{"compound": "tribarium silicate (Ba3SiO5)", "space_group": "I4/mcm, no. 140", "method": "G0W0@r2SCAN", "calculated excess of the least direct gap over the band gap by G0W0, before the exciton [eV]": 0.03}
{"compound": "Cu2ZnGeTe3S", "space_group": "Cm, no. 8", "method": "r2SCAN+rVV10", "magnetic moment [μB per atom]": 0.00}
{"compound": "V7Co", "space_group": "Im-3m, no. 229", "method": "r2SCAN meta-GGA", "density [g/cm³]": 6.74, "energy above competing phases [meV/atom]": 23, "cohesive energy [eV/atom]": 4.74, "states at Fermi level [per eV per atom]": 1.05}
{"compound": "Ge2Se3", "space_group": "R-3m, no. 166", "method": "Boltzmann equation in r2SCAN+rVV10", "share of the lattice thermal conductivity that is tunnelling between modes at 300 K by the Boltzmann equation in r2SCAN [%]": 4.00, "mean width of the phonons, as a share of their frequency, in r2SCAN with dispersion forces at 300 K [%]": 2.5}
{"compound": "AgCdAlTe3", "space_group": "Cm, no. 8", "method": "r2SCAN+rVV10", "formation energy [eV per atom]": -0.42}
{"compound": "Y6MgNi2", "space_group": "Immm, no. 71", "method": "r2SCAN meta-GGA", "volume [Å³ per atom]": 25.9}
{"compound": "Cu6Zn2Ge (122) surface", "space_group": "P-1, no. 2", "method": "r2SCAN meta-GGA", "surface energy [J/m²]": 1.20}
{"compound": "Sc3Sb2Se", "space_group": "Immm, no. 71", "method": "r2SCAN+rVV10", "lowest plasma frequency of any direction [eV]": 3.53, "highest plasma frequency of any direction [eV]": 3.86, "plasma frequency along a [eV]": 3.54, "plasma frequency along b [eV]": 3.86, "plasma frequency along c [eV]": 3.53, "root-mean-square Fermi velocity [10⁵ m/s]": 5.82}